DFT results

## Pt4GeSi in C2/m
r2SCAN meta-GGA results
density of states within about 0.4 eV of the Fermi energy: 0.259 states/eV per atom

## Ti2CN in R-3m, P substituting for N, 14.3% P
AM05 results
density of states within about 0.4 eV of the Fermi energy: 0.317 states/eV per atom

## CNb2S2, P_{S} in a sheet, 7.14% P
GGA-PBEsol results
density of states within about 0.4 eV of the Fermi energy: 0.269 states/eV per atom

## orthorhombic MoSi2 (molybdenum disilicide) in Fmmm, under +0.75% of biaxial strain in the (110) plane
DFT-LDA results
density of states within about 0.4 eV of the Fermi energy: 0.139 states/eV per atom

## rhombohedral CGeSi2 in R3m, B_{C}, 1 in 7
RPBE results
density of states within about 0.4 eV of the Fermi energy: 0.193 states/eV per atom

## trigonal Mo3Nb2W in P3m1
GGA-PBE results
density of states within about 0.4 eV of the Fermi energy: 0.568 states/eV per atom
E_mix (ref. NbMo2 and NbW2, both P-3m1): -0.115 meV per atom

## ZrTa6C7 in R-3m
GGA-PBE results
density of states within about 0.4 eV of the Fermi energy: 0.290 states/eV per atom

## PbCdTe2 in R-3m, Sb substituting for Te, 1 in 14
GGA-PBE results
density of states within about 0.4 eV of the Fermi energy: 0.221 states/eV per atom

## trigonal C5NZr6 in P-3m1
GGA-PBEsol results
density of states within about 0.4 eV of the Fermi energy: 0.181 states/eV per atom

## orthorhombic CrGe2Si2W in Amm2, Ga_{Si} (next to 3 Cr, 5 Ge and 2 W), 1 in 12
r2SCAN+rVV10 results
density of states within about 0.4 eV of the Fermi energy: 0.211 states/eV per atom

## orthorhombic As2FeMnNa in Cmme
GGA-PBEsol results
density of states within about 0.4 eV of the Fermi energy: 0.696 states/eV per atom
DOS spin polarization near E_F: -35.45 %
largest local magnetic moment (spin contribution): 1.791 μB

## tetragonal Fe5Pd3Rh2 in P4/mmm
r2SCAN+rVV10 results
density of states within about 0.4 eV of the Fermi energy: 0.771 states/eV per atom
DOS spin polarization near E_F: -56.74 %
largest local magnetic moment (spin contribution): 3.305 μB